DFT results

Mg$_{3}$LuAl$_{2}$N$_{3}$O$_{3}$ [C2/m] / SevenNet-0 (machine-learned potential) / K$_{0}$ 160 GPa
Mg$_{2}$RuAl [P6$_{3}$/mmc] / LAK / density of states N(E) averaged over approximately E$_{F}$ ± 0.2 eV 0.477 states/eV per atom
FeNi$_{2}$Ga [P4/mmm], under an applied pressure of 2.5 GPa / HSEsol / magnetization M 0.99 μB per atom [lab value: FeNi2Ga (orthorhombic martensite) at ambient pressure: saturation moment per atom 0.792 μB (5 K)]
LaScAl$_{2}$O$_{6}$ [P4/mmm], +2.25% [100]/[001] shear strain / AM05 / harmonic average of the effective mass of holes over crystal directions 0.768 m_e / energy relative to the unstrained structure 2.103 meV/atom / stress in shear 2.976 GPa